First-principles data

Calculations on an O vacancy with added 2 H near the interface of amorphous SiO$_{2}$ on amorphous InGaZnO$_{4}$ (model 2) (z = 1.7 Å into amorphous SiO$_{2}$, with z = 0 at interface 1) with HSE (remark: one site in one model; includes a wider rearrangement of the stack; the passivant doesn't stay bonded at the defect; binding against interstitial H probably comes from the glass's unlike sites, not an attraction; an unsure charge correction; its depth differs with its charge; not checked against measurements) yield an E$_{b}$ (positive = bound) vs. 2 isolated interstitial H atoms 5.0 Å into a-SiO$_{2}$, E$_{F}$ at midgap of a-InGaZnO$_{4}$ of 2.37 eV.